Cr₃Ni₅ (space group Cmmm), neutral V_Cr defect (next to 4 Cr and 8 Ni), 32-site supercell | PBEsol (remark: doubtful) | N(E) within ~0.4 eV of EF: 1.272 states/eV per atom | spin polarization around the Fermi energy: 40.26 % | M_tot per cell: 9.733 Bohr magnetons | maximum site-projected spin moment: 1.773 Bohr magnetons